First-principles data

formula	space group	system	method	result
Hf10Pt3B17	Cmcm	(010) surface	learned potential, on a structure that it relaxed and DFT didn't	machine-learning force field (MLFF) adsorption energy ΔE_ads of O at a geometry relaxed only with the MLFF -0.68 eV
MnGe	P63/mmc	(10-10) surface, slab: large	learned potential, on a structure that it relaxed and DFT didn't	machine-learning force field (MLFF) adsorption energy ΔE_ads of O at a geometry relaxed only with the MLFF 0.63 eV
(100)-oriented tungsten mononitride surface	Pm-3m	slab: large	learned potential, on a structure that it relaxed and DFT didn't	machine-learning force field (MLFF) adsorption energy ΔE_ads of O at a geometry relaxed only with the MLFF -0.69 eV
(0001)-oriented Ta12Ag13N11 surface	P-6m2	slab: large	learned potential, on a structure that it relaxed and DFT didn't	machine-learning force field (MLFF) adsorption energy ΔE_ads of O at a geometry relaxed only with the MLFF 2.47 eV; machine-learning force field (MLFF) adsorption energy ΔE_ads of S at a geometry relaxed only with the MLFF -0.27 eV; machine-learning force field (MLFF) adsorption energy ΔE_ads of Cl at a geometry relaxed only with the MLFF -0.83 eV